Computed values

r²SCAN gives orthorhombic Ba$_{2}$Ni$_{3}$As$_{4}$ (Fmmm) a formation energy per atom of -0.71 eV/atom.
r²SCAN+rVV10 predicts that rhombohedral RbNbCl$_{6}$ (R$\bar{3}$) has a formation energy per atom of -1.82 eV/atom.
r²SCAN predicts that ScPd2Zn2 (R-3m) has a formation energy per atom of -0.63 eV/atom.
r²SCAN+rVV10 gives trigonal Rb$_{2}$Sn$_{2}$BiP (P3m1) a formation energy per atom of -0.35 eV/atom.